Computed values

rock-salt lanthanum phosphide [Fm-3m] by r²SCAN+rVV10 => modulus of elasticity in shear 49 GPa, Young's modulus (Y) 121 GPa
Li2Sn2S3 [C2/c] by r²SCAN+rVV10 => modulus of elasticity in shear 19 GPa, Young's modulus (Y) 45 GPa
Ag16Sn7IrTe16Se8 [Pm] by r²SCAN+rVV10 => modulus of elasticity in shear 11 GPa, Young's modulus (Y) 30 GPa
monoclinic BiScO₄ [P2/c] by r2SCAN meta-GGA => modulus of elasticity in shear 69 GPa, Young's modulus (Y) 180 GPa
trigonal NiAuIn₂ [P-3m1] by r2SCAN meta-GGA => modulus of elasticity in shear 28 GPa, Young's modulus (Y) 76 GPa
rhombohedral Ir₃Te₈ [R-3] by r²SCAN+rVV10 => modulus of elasticity in shear 59 GPa, Young's modulus (Y) 142 GPa
triclinic perovskite bismuth nickelate by r²SCAN+U+rVV10 => modulus of elasticity in shear 67 GPa, Young's modulus (Y) 173 GPa
tetragonal CaLa₈Hf₁₅Ir₁₆ [P-4m2] by r2SCAN meta-GGA => modulus of elasticity in shear 27 GPa, Young's modulus (Y) 75 GPa
orthorhombic ThCoGe [Pnma] by r2SCAN meta-GGA => modulus of elasticity in shear 58 GPa, Young's modulus (Y) 144 GPa
CuGeSbTe [R3m] by r²SCAN+rVV10 => modulus of elasticity in shear 24 GPa, Young's modulus (Y) 64 GPa
cubic Ta₄Al₂C [Fd-3m] by r2SCAN meta-GGA => modulus of elasticity in shear 115 GPa, Young's modulus (Y) 293 GPa
orthorhombic Zn₂GaO₂N [Cmc2₁] by r²SCAN+rVV10 => modulus of elasticity in shear 59 GPa, Young's modulus (Y) 158 GPa
orthorhombic MgHg₂Se₂S [Cmc2₁] by r2SCAN meta-GGA => modulus of elasticity in shear 15 GPa, Young's modulus (Y) 41 GPa
orthorhombic perovskite lanthanum vanadite by r2SCAN meta-GGA => modulus of elasticity in shear 73 GPa, Young's modulus (Y) 194 GPa
rhombohedral MgZnTeS [R3m] by r²SCAN+rVV10 => modulus of elasticity in shear 22 GPa, Young's modulus (Y) 57 GPa
monoclinic K₃GdBr₃Cl₃ [P2₁] by r²SCAN+rVV10 => modulus of elasticity in shear 7 GPa, Young's modulus (Y) 19 GPa
cubic Y₃Mg₃N [Fd-3m] by r2SCAN meta-GGA => modulus of elasticity in shear 42 GPa, Young's modulus (Y) 103 GPa
Sc8OsIn23 [P4/mmm] by r2SCAN meta-GGA => modulus of elasticity in shear 31 GPa, Young's modulus (Y) 81 GPa
monoclinic strontium germanate [P2₁/c] by r2SCAN meta-GGA => modulus of elasticity in shear 32 GPa, Young's modulus (Y) 83 GPa
tetragonal LiCd₂GaTe₄ [I-4] by r²SCAN+rVV10 => modulus of elasticity in shear 14 GPa, Young's modulus (Y) 38 GPa
tetragonal Ti₃Ga₄ [I4/mmm] by r2SCAN meta-GGA => modulus of elasticity in shear 70 GPa, Young's modulus (Y) 176 GPa
tetragonal BaAg₂O₂ [I4₁/amd] by r2SCAN meta-GGA => modulus of elasticity in shear 21 GPa, Young's modulus (Y) 57 GPa
CdZn4O5 [I-4m2] by r2SCAN meta-GGA => modulus of elasticity in shear 33 GPa, Young's modulus (Y) 91 GPa
orthorhombic Y₂Si [Cmcm] by DFT (PBEsol) => modulus of elasticity in shear 35 GPa, Young's modulus (Y) 89 GPa